formula  system  method  remark  result
structurally distorted (100)-oriented cubic TaN with a bare surface  surface Ta atom (bonded to 5 N, and to I of the adsorbate; 0.6 Å below the adsorbate-free surface's top heavy atom; one of 4 alike) beside reacted SiI4 (split into I2Si (on Ta) and 2 × I (on Ta)), adsorbed at an areal density of 0.65/nm²  r²SCAN ΔSCF on r²SCAN+rVV10 geometries  its lab check passed, but had no case like this; the thin slab distorts; the surface is metastable, as it has a lower form; the slab is probably too thin, so it may be 0.4 eV off; its calibration, in a metal, may not carry over; other products may be lower  Ta 4f7/2 binding energy (referenced to the Fermi level, calibrated to one measured line) 23.96 eV
uncovered (110) face of tantalum  surface Ta atom (bonded to H and 10 Ta; level with the adsorbate-free surface's top heavy atom; one of 2 alike) beside reacted HBr (split into Br (on Ta) and H (on Ta)), adsorbed at an areal density of 0.81/nm²  RPBE ΔSCF on r²SCAN+rVV10 geometries  other products may be lower  Ta 4f7/2 binding energy (referenced to the Fermi level, calibrated to one measured line) 21.90 eV; Ta 4f7/2 binding energy shift relative to the substrate peak 0.33 eV